{"formula": "gas-phase dissociative electron attachment e⁻ + SiH3(iPr) → SiH3⁻ + iPr", "xc": "CCSD(T)//ωB97X-D3(BJ)", "remark": "not checked against measurements", "E_th (thermochemical, 0 K) [eV]": 2.06}
{"formula": "a-HfO2 with a surface OH coverage of 6.7 per nm²", "case": "reaction O-H* + Ru(tmm)(CO)3 → O-Ru(CO)3(tmm·H)* (Ru(tmm)(CO)3 = tricarbonyl(trimethylenemethane)ruthenium) at a full inhibitor layer of (dimethylamino)trimethylsilane (bound by SiMe3(NMe2) + H* → SiC3H9* + C2H7N; 2.5 per nm²), less one molecule per cell,, in-plane cell area 1.19 nm², pressure of the gas 10 Pa", "xc": "transition-state theory on optB88-vdW//r2SCAN+rVV10", "remark": "not checked against measurements; one patch of a glass that a learned potential made; with estimated vibrations", "log10 of the rate constant from the adsorbed state in s⁻¹ at 250 °C": -5.6}